LiZnBiF6 (P3) by r²SCAN+D3(BJ)+SOC -> E_form -2.6 eV/atom
tetragonal Mg6LaZr (P4/mmm) by GGA-PBEsol -> cell volume per atom 23 A^3/atom
Cd3HgS3Te (Cm) by r²SCAN -> E_form -0.6 eV/atom
hexagonal CsAgTe (P63/mmc) by SevenNet-0 (machine-learned potential) -> second-order elastic constant C44 5.07 GPa, ν_VRH 0.292, longitudinal wave velocity of the polycrystalline aggregate 2.323 km s⁻¹, aggregate shear-wave velocity V_S 1.259 km s⁻¹, Debye temperature derived from elastic moduli 122.5 K